Task: estimate the r²SCAN result for CsCu$_{4}$Se$_{3}$ (space group P4/mmm).
Answer: ΔH$_{f}$ -0.46 eV/atom

Q: What does r²SCAN+rVV10 give for Nb2CSb2 (space group P-3m1)?
A: The highest Drude plasma frequency along any direction is 5.98 eV and the average in-plane plasma frequency is 5.98 eV.

Task: estimate the r²SCAN result for Ti2TaGe (space group P4/mmm).
Answer: total magnetic moment per atom 0.00 μ_B/atom

Q: What does HSE06+D3 give for CsPdBr$_{3}$ (space group Pm-3m)?
A: The ΔH$_{f}$ is -1.05 eV/atom.